Simulation summary

| Compound | System | Method | Remark | Result |
|---|---|---|---|---|
| amorphous HfO2 surface with an OH density of 6.7 nm⁻² | tricarbonyl(trimethylenemethane)ruthenium adsorbed, 1.19 nm² cell | transition-state theory on optB88-vdW//r²SCAN+rVV10 | not checked against measurements; one patch of a glass that a learned potential made | Arrhenius activation energy of molecular desorption at 250 °C 0.84 eV; common logarithm of k_des in s⁻¹ for the molecularly adsorbed species leaving intact at 150 °C 7.0; common logarithm of k_des in s⁻¹ for the molecularly adsorbed species leaving intact at 250 °C 8.9; common logarithm of k_des in s⁻¹ for the molecularly adsorbed species leaving intact at 350 °C 10.2; common logarithm of k_des in s⁻¹ for the molecularly adsorbed species leaving intact at 450 °C 11.1 |
| bare ruthenium(0001) | HfCl4 adsorbed on a full inhibitor layer of HCOOH (bound by HCOOH → CHO2* + ½ H2; 7.6 per nm²), less one molecule per cell,, 1.57 nm² cell | transition-state theory on optB88-vdW//r²SCAN+rVV10 | not checked against measurements; the inhibitors move aside, over an unknown barrier; with estimated vibrations | Arrhenius activation energy of molecular desorption at 250 °C 1.69 eV; common logarithm of k_des in s⁻¹ for the molecularly adsorbed species leaving intact at 150 °C -3.2; common logarithm of k_des in s⁻¹ for the molecularly adsorbed species leaving intact at 250 °C 0.7; common logarithm of k_des in s⁻¹ for the molecularly adsorbed species leaving intact at 350 °C 3.3 |
| amorphous Si3N4 with 4.3 NH2 and 4.3 NH per nm² | bis(ethylcyclopentadienyl)ruthenium adsorbed on a full inhibitor layer of methanesulfonic acid (bound by MeSO3H + NH2* → CH3SO3* + NH3; 3.4 per nm²), 1.16 nm² cell | transition-state theory on HSE06-D3(BJ)//r²SCAN+rVV10 | not checked against measurements; one patch of a glass that a learned potential made; the slab has a lower form; with estimated vibrations | Arrhenius activation energy of molecular desorption at 250 °C 0.73 eV; common logarithm of k_des in s⁻¹ for the molecularly adsorbed species leaving intact at 150 °C 9.6; common logarithm of k_des in s⁻¹ for the molecularly adsorbed species leaving intact at 250 °C 11.2; common logarithm of k_des in s⁻¹ for the molecularly adsorbed species leaving intact at 350 °C 12.4 |
| bare Mo(110) | MoCl5 adsorbed on a full inhibitor layer of 3-hexyne (bound by hexyne → C6H9* + ½ H2; 3.3 per nm²), 1.54 nm² cell | transition-state theory on r²SCAN+rVV10 | not checked against measurements; each molecule is taken to wait as the bound ion; the adsorbed precursor is ionized, so this holds only at about one per cell; with estimated vibrations | Arrhenius activation energy of molecular desorption at 400 °C 1.52 eV; log₁₀ of the Arrhenius prefactor for desorption of the intact molecule, in s⁻¹, at 400 °C 16.8; common logarithm of k_des in s⁻¹ for the molecularly adsorbed species leaving intact at 250 °C 2.2; common logarithm of k_des in s⁻¹ for the molecularly adsorbed species leaving intact at 400 °C 5.5; common logarithm of k_des in s⁻¹ for the molecularly adsorbed species leaving intact at 550 °C 7.5 |
| amorphous SiO2 surface with an OH density of 4.1 nm⁻² | bis(ethylcyclopentadienyl)ruthenium adsorbed on a full inhibitor layer of methanesulfonic acid (bound by MeSO3H + OH* → CH3SO3* + H2O; 3.4 per nm²), 1.45 nm² cell | transition-state theory on rev-vdW-DF2//r²SCAN+rVV10 | not checked against measurements; one patch of a glass that a learned potential made; the slab has a lower form; with estimated vibrations | Arrhenius activation energy of molecular desorption at 250 °C 0.58 eV; common logarithm of k_des in s⁻¹ for the molecularly adsorbed species leaving intact at 150 °C 11.3; common logarithm of k_des in s⁻¹ for the molecularly adsorbed species leaving intact at 250 °C 12.7 |
| bare tungsten(110) | (diisopropylamino)silane adsorbed on a full inhibitor layer of (dimethylamino)trimethylsilane (bound by SiMe3(NMe2) → SiC5H14N* + ½ H2; 2.0 per nm²), less one molecule per cell,, 1.48 nm² cell | transition-state theory on r²SCAN+rVV10 | not checked against measurements; with estimated vibrations | Arrhenius activation energy of molecular desorption at 250 °C 3.64 eV; log₁₀ of the Arrhenius prefactor for desorption of the intact molecule, in s⁻¹, at 250 °C 18.7; common logarithm of k_des in s⁻¹ for the molecularly adsorbed species leaving intact at 150 °C -24.6; common logarithm of k_des in s⁻¹ for the molecularly adsorbed species leaving intact at 250 °C -16.3; common logarithm of k_des in s⁻¹ for the molecularly adsorbed species leaving intact at 350 °C -10.7 |
| O-covered TiN(111) (1 ML O in the sites the next N layer would occupy), 1/3 of the O carrying H | trimethoxy(propyl)silane adsorbed, 0.93 nm² cell | transition-state theory on r²SCAN+rVV10 | not checked against measurements; includes a surface proton's move | Arrhenius activation energy of molecular desorption at 250 °C 1.16 eV; log₁₀ of the Arrhenius prefactor for desorption of the intact molecule, in s⁻¹, at 250 °C 19.4; common logarithm of k_des in s⁻¹ for the molecularly adsorbed species leaving intact at 150 °C 5.5; common logarithm of k_des in s⁻¹ for the molecularly adsorbed species leaving intact at 250 °C 8.2; common logarithm of k_des in s⁻¹ for the molecularly adsorbed species leaving intact at 350 °C 10.0; common logarithm of k_des in s⁻¹ for the molecularly adsorbed species leaving intact at 450 °C 11.2 |
| amorphous Al2O3 with 7.2 OH per nm² | bis(ethylcyclopentadienyl)ruthenium adsorbed, 1.11 nm² cell | transition-state theory on optB88-vdW//r²SCAN+rVV10 | not checked against measurements; includes a surface proton's move; one patch of a glass that a learned potential made; the slab has a lower form | Arrhenius activation energy of molecular desorption at 250 °C 1.23 eV; common logarithm of k_des in s⁻¹ for the molecularly adsorbed species leaving intact at 150 °C 3.2; common logarithm of k_des in s⁻¹ for the molecularly adsorbed species leaving intact at 250 °C 6.0; common logarithm of k_des in s⁻¹ for the molecularly adsorbed species leaving intact at 350 °C 7.9; common logarithm of k_des in s⁻¹ for the molecularly adsorbed species leaving intact at 450 °C 9.2 |
| amorphous Ta2O5 with 4.7 OH per nm² | Mo(CO)6 adsorbed, 1.27 nm² cell | transition-state theory on optB88-vdW//r²SCAN+rVV10 | not checked against measurements; one patch of a glass that a learned potential made; the slab has a lower form | Arrhenius activation energy of molecular desorption at 250 °C 0.80 eV; common logarithm of k_des in s⁻¹ for the molecularly adsorbed species leaving intact at 150 °C 7.7; common logarithm of k_des in s⁻¹ for the molecularly adsorbed species leaving intact at 250 °C 9.5; common logarithm of k_des in s⁻¹ for the molecularly adsorbed species leaving intact at 350 °C 10.8; common logarithm of k_des in s⁻¹ for the molecularly adsorbed species leaving intact at 450 °C 11.6 |
| bare Cu(111) | RuO4 adsorbed on a full inhibitor layer of trichloro(propyl)silane (bound by Si(nPr)Cl3 → SiC3H7Cl2* + Cl*; 2.0 per nm²), less one molecule per cell,, 1.48 nm² cell | transition-state theory on r²SCAN+rVV10 | not checked against measurements; with estimated vibrations | Arrhenius activation energy of molecular desorption at 250 °C 3.62 eV; log₁₀ of the Arrhenius prefactor for desorption of the intact molecule, in s⁻¹, at 250 °C 17.0; common logarithm of k_des in s⁻¹ for the molecularly adsorbed species leaving intact at 150 °C -26.1; common logarithm of k_des in s⁻¹ for the molecularly adsorbed species leaving intact at 250 °C -17.8; common logarithm of k_des in s⁻¹ for the molecularly adsorbed species leaving intact at 350 °C -12.2 |
| amorphous MoO3, OH coverage 4.1 nm⁻² (native MoOx model) | bis(ethylcyclopentadienyl)ruthenium adsorbed, 1.46 nm² cell | transition-state theory on r²SCAN+rVV10 | not checked against measurements; an electron probably moves on adsorption; its electronic state is in doubt; one patch of a glass that a learned potential made; the adsorbed molecule is an ion | Arrhenius activation energy of molecular desorption at 250 °C 1.36 eV; log₁₀ of the Arrhenius prefactor for desorption of the intact molecule, in s⁻¹, at 250 °C 16.7; common logarithm of k_des in s⁻¹ for the molecularly adsorbed species leaving intact at 150 °C 0.5; common logarithm of k_des in s⁻¹ for the molecularly adsorbed species leaving intact at 250 °C 3.7; common logarithm of k_des in s⁻¹ for the molecularly adsorbed species leaving intact at 350 °C 5.7; common logarithm of k_des in s⁻¹ for the molecularly adsorbed species leaving intact at 450 °C 7.2 |
| Si0.5Ge0.5(100)-p(2×2) (bare surface, buckled dimers) | Ge2H6 adsorbed, 1.22 nm² cell | transition-state theory on optB88-vdW//r²SCAN+rVV10 | not checked against measurements; one random arrangement of the alloy | Arrhenius activation energy of molecular desorption at 250 °C 0.60 eV; common logarithm of k_des in s⁻¹ for the molecularly adsorbed species leaving intact at 150 °C 8.9; common logarithm of k_des in s⁻¹ for the molecularly adsorbed species leaving intact at 250 °C 10.3; common logarithm of k_des in s⁻¹ for the molecularly adsorbed species leaving intact at 350 °C 11.2; common logarithm of k_des in s⁻¹ for the molecularly adsorbed species leaving intact at 450 °C 11.9 |
| Cu2O(100) with 5.6 bridging OH per 100 Å² (model for the native oxide on copper) | pentakis(dimethylamido)tantalum adsorbed, 1.43 nm² cell | transition-state theory on rev-vdW-DF2//r²SCAN+rVV10 | not checked against measurements | Arrhenius activation energy of molecular desorption at 250 °C 0.77 eV; common logarithm of k_des in s⁻¹ for the molecularly adsorbed species leaving intact at 150 °C 9.7; common logarithm of k_des in s⁻¹ for the molecularly adsorbed species leaving intact at 250 °C 11.5; common logarithm of k_des in s⁻¹ for the molecularly adsorbed species leaving intact at 350 °C 12.6 |
| amorphous TiO2 surface with an OH density of 4.1 nm⁻² | MoCl5 adsorbed on a full inhibitor layer of acetic acid (bound by AcOH + OH* → C2H3O2* + H2O; 4.1 per nm²), less one molecule per cell,, 1.46 nm² cell | transition-state theory on optB88-vdW//r²SCAN+rVV10 | not checked against measurements; one patch of a glass that a learned potential made; with estimated vibrations | Arrhenius activation energy of molecular desorption at 400 °C 1.16 eV; common logarithm of k_des in s⁻¹ for the molecularly adsorbed species leaving intact at 250 °C 7.4; common logarithm of k_des in s⁻¹ for the molecularly adsorbed species leaving intact at 400 °C 9.9; common logarithm of k_des in s⁻¹ for the molecularly adsorbed species leaving intact at 550 °C 11.5 |